Calculated properties

In-Zn-O in the amorphous phase (In:Zn at. ratio 1:2), O atom (bonded to 2 In and 2 Zn; 3.36 Å from the defect) (the higher in coupling of 2 such) at an O vacancy (charge +2; the missing O was bonded to 2 In and 2 Zn; nearest metals Zn at 2.3 Å, Zn at 2.3 Å, In at 2.7 Å, In at 3.0 Å and Zn at 3.0 Å) by r2SCAN meta-GGA (remark: such values missed their lab check; a learned potential made the glass) => electric quadrupole coupling constant C_Q of the O-17 nucleus 2.05 MHz, EFG tensor asymmetry 0.88
amorphous multicomponent oxide with In, Ga and Zn cations in a mole ratio of 3:2:1, O atom (bonded to 3 In and 1 Zn; 2.78 Å from the defect) at an O vacancy with one H 3.5 Å away (charge -1; as H on metal; the missing O was bonded to 1 Ga and 3 Zn; the metals nearest to the vacant site are Zn at 1.5 Å, Ga at 1.7 Å, Zn at 2.0 Å, In at 3.3 Å and Ga at 3.5 Å) by r2SCAN meta-GGA (remark: such values missed their lab check; a learned potential made the glass; metals trap two of the electrons, and in HSE06 such forms are almost never as stable as charge +1; the sign means little, as η is near 1) => electric quadrupole coupling constant C_Q of the O-17 nucleus -1.69 MHz, EFG tensor asymmetry 0.99
amorphous multicomponent oxide with In, Ga and Zn cations in a mole ratio of 1:4:1, O atom (bonded to 1 In, 1 Ga and 1 Zn; 2.70 Å from the defect) at interstitial H (charge -1; as H on metal; nearest metals Zn at 1.8 Å, In at 1.9 Å, Ga at 2.9 Å, Zn at 2.9 Å and In at 3.1 Å) by r2SCAN meta-GGA (remark: such values missed their lab check; a learned potential made the glass; usually not the lowest form at this charge) => electric quadrupole coupling constant C_Q of the O-17 nucleus 4.55 MHz, EFG tensor asymmetry 0.67
In-Ga-O in the amorphous phase (In:Ga at. ratio 1:1), O atom (bonded to 3 In and 1 Ga; 3.24 Å from the defect) at an O vacancy holding one H (charge -1; as H on metal; the missing O was bonded to 2 In and 2 Ga; nearest metals Ga at 1.9 Å, In at 2.1 Å, In at 2.2 Å, Ga at 2.3 Å and Ga at 3.6 Å) by LAK on r²SCAN geometries (remark: such values missed their lab check; a learned potential made the glass; metals trap two of the electrons, and in HSE06 such forms are almost never as stable as charge +1) => electric quadrupole coupling constant C_Q of the O-17 nucleus -3.71 MHz
In-Zn-O in the amorphous phase (In:Zn at. ratio 1:5), O atom (bonded to 4 Zn; 3.84 Å from the defect) at interstitial H (charge -1; as a hydroxyl; nearest metals Zn at 2.5 Å, Zn at 2.5 Å, Zn at 2.6 Å, Zn at 2.7 Å and In at 2.9 Å) by r2SCAN meta-GGA (remark: such values missed their lab check; a learned potential made the glass; it may ionize in a larger cell; metals trap two of the electrons, and in HSE06 such forms are almost never as stable as charge +1; includes a lasting rearrangement of the glass) => electric quadrupole coupling constant C_Q of the O-17 nucleus 2.98 MHz, EFG tensor asymmetry 0.52
Ga-Zn-O in the amorphous phase (Ga:Zn at. ratio 1:1), O atom (bonded to 1 Ga and 3 Zn; to 1 Ga and 2 Zn without the defect; 3.09 Å from the defect) at interstitial H (charge -1; as H on metal; nearest metals Zn at 1.7 Å, Ga at 1.8 Å, Zn at 3.1 Å, Zn at 3.2 Å and Ga at 3.2 Å) by LAK on r²SCAN geometries (remark: such values missed their lab check; a learned potential made the glass; usually not the lowest form at this charge) => electric quadrupole coupling constant C_Q of the O-17 nucleus -3.60 MHz
amorphous multicomponent oxide with In, Ga and Zn cations in a mole ratio of 1:3:2, O atom (neighbours Ga at 1.81 Å (which has 4 O), Ga at 1.82 Å (4 O); 3.42 Å from the defect) at an O vacancy with one H 2.1 Å away (charge -1; as H on metal; the missing O was bonded to 1 In, 1 Ga and 1 Zn; the metals nearest to the vacant site are Zn at 1.5 Å, Ga at 1.6 Å, In at 2.4 Å, Ga at 3.1 Å and Zn at 3.3 Å) by LAK on r²SCAN geometries (remark: such values missed their lab check; a learned potential made the glass; the structure isn't a minimum in HSE06; metals trap two of the electrons, and in HSE06 such forms are almost never as stable as charge +1) => electric quadrupole coupling constant C_Q of the O-17 nucleus 4.55 MHz, EFG tensor asymmetry 0.83
Ga-Zn-O in the amorphous phase (Ga:Zn at. ratio 5:1), O atom (bonded to 3 Ga at 1.85 to 2.08 Å), defect-free, melt-quenched sample 4 by r2SCAN meta-GGA (remark: such values missed their lab check; a learned potential made the glass; the sign means little, as η is near 1) => electric quadrupole coupling constant C_Q of the O-17 nucleus 4.43 MHz, EFG tensor asymmetry 0.91
In-Ga-O in the amorphous phase (In:Ga at. ratio 2:1), O atom (neighbours Ga at 1.88 Å (which has 4 O), In at 2.22 Å (5 O), In at 2.26 Å (5 O); 3.93 Å from the defect) at an O vacancy holding one H (charge +1; as H on metal; the missing O was bonded to 4 In; nearest metals In at 2.0 Å, In at 2.3 Å, In at 2.4 Å, In at 2.5 Å and In at 3.3 Å) by LAK on r²SCAN geometries (remark: such values missed their lab check; a learned potential made the glass; includes a lasting rearrangement of the glass) => electric quadrupole coupling constant C_Q of the O-17 nucleus 4.53 MHz, EFG tensor asymmetry 0.53
Ga-Zn-O in the amorphous phase (Ga:Zn at. ratio 2:1), O atom (bonded to 2 Ga and 1 Zn; to 2 Ga and 2 Zn without the defect; 2.88 Å from the defect) at an O vacancy holding one H (charge -1; as H on metal; the missing O was bonded to 2 Ga and 1 Zn; nearest metals Ga at 1.4 Å, Zn at 1.8 Å, Ga at 2.2 Å, Ga at 3.1 Å and Ga at 3.2 Å) by r2SCAN meta-GGA (remark: such values missed their lab check; a learned potential made the glass; metals trap two of the electrons) => electric quadrupole coupling constant C_Q of the O-17 nucleus -5.09 MHz, EFG tensor asymmetry 0.67
amorphous multicomponent oxide with In, Ga and Zn cations in a mole ratio of 5:1:6, O atom (bonded to 3 In; 2.68 Å from the defect) at an O vacancy holding one H (charge +1; as H on metal; the missing O was bonded to 3 In and 1 Ga; nearest metals Ga at 1.7 Å, In at 2.4 Å, In at 2.4 Å, In at 2.8 Å and Zn at 3.5 Å) by LAK on r²SCAN geometries (remark: such values missed their lab check; a learned potential made the glass) => electric quadrupole coupling constant C_Q of the O-17 nucleus 4.67 MHz
amorphous In-Ga oxide (In:Ga = 1:5), O atom (bonded to 1 In and 3 Ga; to 1 In and 2 Ga without the defect; 3.57 Å from the defect) at interstitial H (charge -1; as a hydroxyl; nearest metals Ga at 2.5 Å, Ga at 2.5 Å, Ga at 2.6 Å, Ga at 2.6 Å and Ga at 3.0 Å) by LAK on r²SCAN geometries (remark: such values missed their lab check; a learned potential made the glass; metals trap two of the electrons, and in HSE06 such forms are almost never as stable as charge +1) => electric quadrupole coupling constant C_Q of the O-17 nucleus -3.13 MHz